| crystal | symmetry | method | result |
|---|---|---|---|
| Ba4Ta6O19 | I23 | hybrid DFT (HSE06) | calculated band-gap energy 3.31 eV |
| spinel CdSc₂Se₄ | - | hybrid DFT (HSE06) | calculated lowest direct bandgap 1.35 eV |